CaZn(SCN)4 in C2 / r2SCAN meta-GGA / magnetic moment 0.0 μ_B/atom
Br (bromine) in Cmcm, No. 63 / rev-vdW-DF2 / magnetic moment 0.0 μ_B/atom
W2BeMgN4 in R3m, No. 160 / B3LYP / magnetic moment 0.0 μ_B/atom
CaSO4 in P6222 / r2SCAN meta-GGA / magnetic moment 0.0 μ_B/atom
Ta5SeS in I4mm, No. 107 / r2SCAN meta-GGA / magnetic moment 0.0 μ_B/atom
UHgSr2O6 in C2/m, No. 12 / r2SCAN meta-GGA / magnetic moment 0.0 μ_B/atom
P2S in P3121, No. 152 / optB86b-vdW / magnetic moment 0.0 μ_B/atom
AgPdSr in P-6m2, No. 187 / r2SCAN meta-GGA / magnetic moment 0.0 μ_B/atom
CsZnF3 (cesium zinc trifluoride) in P63/mmc, No. 194 / r2SCAN meta-GGA / magnetic moment 0.0 μ_B/atom
TcTiCsAs2 in I-4m2, No. 119 / r2SCAN meta-GGA / magnetic moment 0.0 μ_B/atom
NbBi2LiO6 in R3, No. 146 / r2SCAN meta-GGA / magnetic moment 0.0 μ_B/atom
Na2Zr(O2)3 in P-62m / r2SCAN meta-GGA / magnetic moment 0.0 μ_B/atom
Pt2SbTe in R-3m, No. 166 / r2SCAN+rVV10 / magnetic moment 0.0 μ_B/atom
Al2TeS2 in Imm2, No. 44 / r2SCAN+rVV10 / magnetic moment 0.0 μ_B/atom
LiScC2N4 in C2/m, No. 12 / r2SCAN meta-GGA / magnetic moment 0.0 μ_B/atom
Cu4SrSb2 in R-3m, No. 166 / r2SCAN meta-GGA / magnetic moment 0.0 μ_B/atom